| Formula | Case | Functional | Remark | Core-level Zn 2p binding-energy shift (relative to the same atom without the defect) [eV] | Initial-state part of the Zn 2p shift (relative to the same atom without the defect) [eV] | Final-state (screening) part of the Zn 2p shift (relative to the same atom without the defect) [eV] |
|---|---|---|---|---|---|---|
| a-Al2O3-coated a-InGa3Zn2O8 | Zn atom (bonded to 4 O at 2.00 to 2.05 Å; bonded to the added O; 5.9 Å into the amorphous InGa3Zn2O8 from the interface) at interstitial O (charge -2; 6.5 Å into the amorphous InGa3Zn2O8 from the interface) in a stack | PBEsol ΔSCF on HSE06 geometries | atoms' shifts narrowly missed their lab check; one small model of the interface; includes a wider rearrangement of the stack; atoms move off their sites | -0.33 | -0.36 | 0.03 |